DFT results

Pb2Cs2Cl3IBr2 (Pmm2, orthorhombic) was studied in PBEsol, where its a equals 5.576 Å, its lattice parameter b equals 6.085 Å, its c equals 11.59 Å, its calculated density equals 4.533 g/cc, its nearest-neighbor distance averaged over all atoms equals 3.060 Å and its distance from lead to the closest atom in its first coordination shell equals 2.796 Å.
Within LAK, cubic chromium nitride (remark: not the ground state) is found to have a magnetization M of 1.44 μB/atom.
AlSb (F-43m) (-1.5% uniaxial strain along [001]) was studied in PBE, where its direction-averaged optical dielectric constant equals 11.70. Experiment gives unstrained AlSb (cubic, F-43m) an electronic permittivity of 10.24.
Within PBEsol, Si2GeSn (Pmm2) (+1.5% shear strain between [100] and [001]) is found to have a nearest-neighbor distance averaged over all atoms of 2.444 Å, a distance from germanium to the closest atom in its first coordination shell of 2.431 Å and a longest Ge bond length in the first coordination shell of 2.603 Å.
zinc metastannate (ZnSnO3) (R32, rhombohedral) (pressurized to 2.5 GPa) was studied in PBEsol, where its hole effective mass mh* harmonically averaged over directions equals 1.641 m0.
Ru3Rh (Pm-3m) (+1% biaxial strain in the (110) plane) was studied in PBE (remark: without LO-TO splitting), where its top zone-centre optical mode equals 181 1/cm.
Within PBE+D3(BJ), ReMoSSe3 (P3m1, trigonal) is found to have a DOS near EF (about ±0.2 eV) of 0.576 states/eV per atom, a DOS spin polarization near EF of 5.80 % and a largest local magnetic moment (spin contribution) of 0.151 μB.
Fe6ZrGe6 (P6/mmm, hexagonal) ((11-20)-plane biaxial strain: -2.4%) was studied in LDA (VWN), where its magnetization M equals 0.57 μB/atom.
Ti2ZrHfS8 (Cmm2, orthorhombic) ((001)-plane biaxial strain: +1%) was studied in MACE-MPA-0 (machine-learned potential), where its strain energy equals 1.765 meV per atom and its mean in-plane stress σ∥ (positive = tensile) equals 1.319 GPa.
Within PBEsol, a two-dimensional structure of ordered PbS0.5Se0.5 (remark: doubtful) is found to have a hole effective mass mh* harmonically averaged over directions of 0.158 m0.
Within LDA, SbCrO3 (P4mm, tetragonal) (remark: doubtful: it includes the strain energy of another functional's geometry) is found to have a formation energy from the elements of -1.62 eV atom⁻¹.
HfZrI8 (P2) was studied in PET-MAD-S 1.6+D3(BJ) (machine-learned potential), where its K0 equals 12 GPa.
Within MS2, Ge3SSeTe (P3m1, trigonal) is found to have a calculated energy band gap of 0.37 eV.
Within r2SCAN+rVV10, Ti2V2Si3Ge (Pmmm) is found to have a DOS near EF (about ±0.2 eV) of 0.583 states/eV per atom.
potassium monofluorophosphate (K2PO3F) (Pnma, orthorhombic) (-1.2% uniaxial strain parallel to [100]) was studied in HSE06@PBE, where its calculated energy band gap equals 6.51 eV.
ordered Ga0.5Al0.5P (P3m1, trigonal) was studied in PBE (remark: without LO-TO splitting), where its top zone-centre optical mode equals 428 1/cm.
TiHfN (Cmmm, orthorhombic) (+1.2% uniaxial strain parallel to [001]) was studied in PBEsol, where its DOS near EF (about ±0.2 eV) equals 0.457 states/eV per atom, its strain energy equals 2.289 meV per atom and its uniaxial stress (+ tensile, − compressive) equals 4.511 GPa.
Within r2SCAN+SOC, InPdLu (P-62m, hexagonal) ((0001)-plane biaxial strain: -1%) is found to have a DOS near EF (about ±0.2 eV) of 0.579 states/eV per atom.
CoCu (P-3m1, trigonal) was studied in PBE, where its DOS near EF (about ±0.4 eV) equals 0.670 states/eV per atom and its largest local magnetic moment (spin contribution) equals 1.684 μB.
nickel oxide (NiO) (R-3m, rhombohedral) (+1.2% uniaxial strain parallel to [0001]) was studied in revPBE, where its largest local magnetic moment (spin contribution) equals 1.342 μB. In experiments on unstrained NiO (rhombohedral, R-3m), the ordered moment is 2 μB (for Ni, neutron diffraction).
Within Stillinger-Weber (force field), ordered HgS0.6Se0.4 (R3m, rhombohedral) is found to have a volume per atom of 26.3 A^3/atom.
Within PBEsol, Nb3VSe6 (P6322) is found to have a magnetization M of 0.20 μB/atom.
Within MACE-MPA-0 (machine-learned potential), Hf2Nb2MoC5 (R-3m) is found to have a volume per atom of 11.7 A^3/atom.
Within LDA, diopside (calcium magnesium metasilicate) (C2/c, monoclinic) (+2% biaxial (001) strain at constant perpendicular cell length) is found to have an electron effective mass m* of 0.44 m0.
Within LDA, ordered Sn0.25Si0.25Ge0.5 (P3m1, trigonal) (+2.4% uniaxial strain parallel to [1-100]) is found to have a calculated energy band gap of 0.00 eV.
Within GFN1-xTB (tight binding), MoSi3C4 (P3m1) is found to have a wavenumber of the lowest-lying optical phonon at the Brillouin zone centre (negative if imaginary) of 87.24 1/cm.
Ni2HfCaC2 (P-4m2, tetragonal) (-3% biaxial (001) strain at constant perpendicular cell length) was studied in AM05, where its DOS near EF (about ±0.2 eV) equals 0.398 states/eV per atom, its strain energy equals 36.50 meV per atom and its mean in-plane stress σ∥ (positive = tensile) equals -14.82 GPa.
TaSi5C3Ge3 (P3m1, trigonal) was studied in WC (remark: doubtful: it includes the strain energy of another functional's geometry), where its formation energy from the elements equals 0.32 eV atom⁻¹.
CuCoFe2 (P2/m, monoclinic) ((001)-plane biaxial strain: +2.4%) was studied in PBEsol, where its magnetization M equals 1.71 μB/atom.
ReSnS3Se (P3m1, trigonal) (pressurized to 1 GPa) was studied in rVV10, where its DOS at EF equals 0.402 states/eV per atom, its DOS spin polarization near EF equals 77.28 % and its largest local magnetic moment (spin contribution) equals 0.826 μB.
Within vdW-DF-cx, Ag5Au4Sb3 (P3m1, trigonal) is found to have a formation energy from the elements of 0.06 eV atom⁻¹.
AlGa2P2As (P3m1, trigonal) (-1% uniaxial strain parallel to [1-100]) was studied in GW (G0W0 from PBE), where its calculated energy band gap equals 1.91 eV.